Simulation summary

formula; space group; system; functional; remark; formation energy E_f [eV]
trigonal Nb2W2SSe7; P3m1, #156; neutral niobium vacancy (V(Nb)) (site 1 of 2), 48-atom supercell, referenced to the pure elements; PET-MAD-S 1.6 (machine-learned potential); doubtful: it includes the strain energy of another functional's geometry; 4.64
trigonal Ga2AlP3; P3m1, #156; neutral phosphorus vacancy (V(P)) (site 4 of 6), 36-atom supercell, referenced to the pure elements; PBE+D4; doubtful: it includes the strain energy of another functional's geometry; 3.58